DFT results

PET-OMat-S (machine-learned potential) predicts that Sn3Pb3S2Te4 (P4mm, tetragonal) has a lowest optical phonon at the zone centre (negative if imaginary) of -114.7 cm⁻¹. DFT-r2SCAN gives Pb2LaNaO6 (P4/mmm, tetragonal) a density of states within about 0.2 eV of the Fermi level of 0.187 states/eV per atom. DFT-PBEsol gives LuSbO4 (I41/amd, tetragonal) a shear modulus (Hill average) of 46.92 GPa, a Young's modulus (Hill average) of 126.5 GPa, an elastic constant C11 of 227.8 GPa, an elastic constant C12 of 59.46 GPa, an elastic constant C13 of 98.47 GPa and an elastic constant C33 of 303.9 GPa. MACE-MPA-0+D3(BJ) (machine-learned potential) gives InGaZnO4 (R3m) a volume of 12 Å³/atom. r2SCAN+D3(BJ) gives C10H2F2O2S2 (C2/c, monoclinic) a mean distance from the F site to its first shell of neighbours of 1.325 Å. DFT-r2SCAN predicts that Sn2Al3MnY3 (P-62m, hexagonal) has a volume of 22 Å³/atom. DFT-PBEsol gives Y2Fe8SiGe (Immm) a density of states within about 0.4 eV of the Fermi level of 0.718 states/eV per atom, a spin polarisation near the Fermi level of -13.50 % and a largest spin moment on one atom of 1.851 μB. r2SCAN+D3(BJ) gives GaTlSSe (P63mc, hexagonal) a density of 6.231 g/cm³, a mean distance to the nearest neighbour of 2.516 Å, a lattice constant a of 3.818 Å and a mean distance from the Tl site to its 4 nearest neighbours of 2.650 Å.